Simulation summary

## 1.5% biaxially compressed SiO2/Si(001), Si atom (bonded to 4 Si at 2.34 to 2.58 Å; 2.1 Å from the defect's centre; 6.3 Å into the Si from the interface) at a Si vacancy (charge -1; spin moment 1 μB; 7.7 Å into the Si from the interface) in a stack
r2SCAN ΔSCF on HSE06 geometries results
remark: atoms' shifts narrowly missed their lab check; one small model of the interface; the mean of any spin-split line; the frozen core made Si's shifts 12% too large in test molecules; not converged with the cell's size
silicon 2p core-electron binding energy relative to its average inside the Si with the defect absent: -0.68 eV